First-principles data

## amorphous Ga-Zn oxide (Ga:Zn = 1:5), Zn atom (bonded to 4 O; 3.98 Å from the defect) at an O vacancy (charge +2; the missing O was bonded to 4 Zn; nearest metals Zn at 2.3 Å, Zn at 2.7 Å, Zn at 2.8 Å, Zn at 3.4 Å and Zn at 3.7 Å)
HSE06 on r²SCAN geometries results
remark: such values missed their lab check; a learned potential made the glass
C_Q(⁶⁷Zn): 29.1 MHz

## indium zinc oxide (amorphous, 1 In per 5 Zn), Zn atom (bonded to 5 O; to 4 O without the defect; 3.05 Å from the defect) at an O vacancy (charge +2; the missing O was bonded to 3 In; nearest metals In at 2.1 Å, In at 2.3 Å, In at 2.9 Å, Zn at 2.9 Å and Zn at 3.1 Å)
HSE06 on r²SCAN geometries results
remark: such values missed their lab check; a learned potential made the glass; includes a lasting rearrangement of the glass
C_Q(⁶⁷Zn): -23.8 MHz